Computed values

## Cu3Sn [P63/mmc], (0001) surface, 8.6 Å film
DFT-PBE results
surface energy: 0.88 J/m²